Within ωB97X-D3(BJ) (ωB97X-V for some structures), the gas-phase oxygen transfer Ru(C6H6) + N2O → RuO(C6H6) + N2 is found to have an entropy of activation at 298 K with respect to the free reactants (singlet channel, 1 bar standard state) of -152.3 J/(mol K) and a zero-point energy of the singlet transition state relative to the separated reactants of 2.8 kJ/mol.